compound; case; theory; remark; reaction energy for dissociation at 0 K [eV]
reaction W(CF₃)Cl₅⁺(g) → WCl₅⁺(g) + CF₃(g); -; ωB97M-V//ωB97X-D3(BJ); not checked against measurements; 0.29
TaHCl₃⁻(g) → TaHCl₂⁻(g) + Cl(g); -; ωB97M-V//ωB97X-D3(BJ); "not checked against measurements; a ground state's spin is unsure"; 5.23
gas-phase dissociation Ni(MeCp)(OH)⁻ → Ni(OH) + MeCp⁻; -; ωB97M-V//ωB97X-D3(BJ); "not checked against measurements; the double hybrid and the other functionals disagree"; 2.77
neutral loss of ReO₂H from rearranged gaseous ReO₃H⁺ yielding O⁺; -; ωB97M-V//ωB97X-D3(BJ); "not checked against measurements; a ground state's spin is unsure"; 10.51
gas-phase dissociation AgMe⁻ → Ag + CH3⁻; -; ωB97M-V//ωB97X-D3(BJ); not checked against measurements; 2.25
gas-phase dissociation IrCp(CO)(OH2)⁻ (in loosely held pieces) → Ir(CO)(OH2)⁻ + Cp; -; ωB97M-V//ωB97X-D3(BJ); not checked against measurements; 3.45
the gas-phase dissociation Si(O)Me⁻ → SiMe + O⁻; -; ωB97M-V//ωB97X-D3(BJ); not checked against measurements; 6.53
Cl⁺ elimination from GaCl₂Br⁺ in vacuum to yield GaClBr; -; ωB97M-V//ωB97X-D3(BJ); not checked against measurements; 6.24
the gas-phase dissociation HNEt2⁺ → CH3CH2NHCH2 + CH3⁺; parent molecule: diethylamine; ωB97M-V//ωB97X-D3(BJ); not checked against measurements; 5.24
the gas-phase dissociation Sn(NH2)⁻ → Sn + NH2⁻; -; ωB97M-V//ωB97X-D3(BJ); "not checked against measurements; an atom's spin-orbit lowering may be too small"; 2.87
gas-phase dissociation Bi(NMe2)2⁺ → Bi(NMe2) + NMe2⁺; -; ωB97M-V//ωB97X-D3(BJ); "not checked against measurements; a ground state's spin is unsure; the ion is taken intact, though it has a lower isomer"; 4.04
gas-phase dissociation Rh(iPr-amd)(CO)⁻ → Rh(CO) + iPr-amd⁻; iPr-amd: N,N'-diisopropylacetamidinato; ωB97M-V//ωB97X-D3(BJ); not checked against measurements; 2.38